Simulation summary

We ran r2SCAN molecular dynamics on one impact of a neutral 50 eV Ar atom on β-Si3N4(0001) with 6.0 NH2 and 6.0 NH per nm², after 6.0 exchanges per nm² of NH2 for Cl (incident along the normal, on a line that passes 0.08 Å from H 0.7 Å above the top and 0.49 Å from N 0.1 Å below the top, slab at 0 K) (remark: one trajectory, not a mean) and found that its maximum N recoil energy in the slab is 12.28 eV, its maximum H recoil energy in the slab is 4.69 eV and its maximum Cl recoil energy in the slab is 1.42 eV.